First-principles data

1. CaFeO<sub>12</sub>P<sub>3</sub>Ti (R3c): r²SCAN+U mean on site force constant (Ca) 114 N/m, mean on site force constant (Fe) 286 N/m, mean on site force constant (Ti) 382 N/m, mean on site force constant (P) 994 N/m, mean on site force constant (O) 348 N/m
2. ordered ZnSe<sub>0.2</sub>S<sub>0.8</sub> (I-4m2): r2SCAN mean on site force constant (Zn) 110 N/m, mean on site force constant (Se) 155 N/m, mean on site force constant (S) 152 N/m
3. Zn2Fe3CrO8 (R-3m): r²SCAN+U mean on site force constant (Zn) 161 N/m, mean on site force constant (Fe) 251 N/m, mean on site force constant (Cr) 343 N/m, mean on site force constant (O) 210 N/m
4. Rh<sub>3</sub>V (Pm-3m): r2SCAN mean on site force constant (V) 109 N/m, mean on site force constant (Rh) 201 N/m
5. GeHgTe<sub>4</sub>Tl<sub>2</sub> (I-42m): r²SCAN+rVV10 mean on site force constant (Tl) 21 N/m, mean on site force constant (Hg) 56 N/m, mean on site force constant (Ge) 149 N/m, mean on site force constant (Te) 75 N/m
6. C<sub>7</sub>H<sub>6</sub>BFO<sub>3</sub> (P-1): r²SCAN+rVV10 mean on site force constant (C) 773 N/m, mean on site force constant (H) 232 N/m, mean on site force constant (B) 648 N/m, mean on site force constant (O) 498 N/m, mean on site force constant (F) 253 N/m
7. LiCdSb (F-43m): r²SCAN+rVV10 mean on site force constant (Li) 25 N/m, mean on site force constant (Cd) 65 N/m, mean on site force constant (Sb) 104 N/m
8. K3InP2 (Ibam): r²SCAN+rVV10 mean on site force constant (K) 31 N/m, mean on site force constant (In) 121 N/m, mean on site force constant (P) 85 N/m
9. Bi<sub>5</sub>Gd<sub>3</sub>O<sub>12</sub> (I-43m): r2SCAN mean on site force constant (Gd) 193 N/m, mean on site force constant (Bi) 276 N/m, mean on site force constant (O) 161 N/m
10. Ta4CN (C2/m): r2SCAN mean on site force constant (Ta) 281 N/m, mean on site force constant (C) 295 N/m, mean on site force constant (N) 233 N/m
11. Al<sub>5</sub>La<sub>3</sub>O<sub>12</sub> garnet: r2SCAN mean on site force constant (La) 251 N/m, mean on site force constant (Al) 342 N/m, mean on site force constant (O) 221 N/m
12. CaF<sub>4</sub>La<sub>2</sub>S<sub>2</sub> (I4/mmm): r2SCAN mean on site force constant (Ca) 111 N/m, mean on site force constant (La) 155 N/m, mean on site force constant (S) 107 N/m, mean on site force constant (F) 76 N/m
13. demicheleite-(I) (BiIS) (Pnma): r²SCAN+rVV10 mean on site force constant (Bi) 101 N/m, mean on site force constant (S) 109 N/m, mean on site force constant (I) 45 N/m
14. O<sub>7</sub>Si<sub>2</sub>V<sub>2</sub> (P-1): r²SCAN+U mean on site force constant (V) 300 N/m, mean on site force constant (Si) 717 N/m, mean on site force constant (O) 332 N/m
15. Ag<sub>2</sub>S<sub>4</sub>SnTi (Pmn2<sub>1</sub>): r2SCAN mean on site force constant (Ag) 39 N/m, mean on site force constant (Ti) 261 N/m, mean on site force constant (Sn) 70 N/m, mean on site force constant (S) 110 N/m
16. Mg<sub>2</sub>O<sub>4</sub>Zr (C2/m): r2SCAN mean on site force constant (Mg) 206 N/m, mean on site force constant (Zr) 347 N/m, mean on site force constant (O) 210 N/m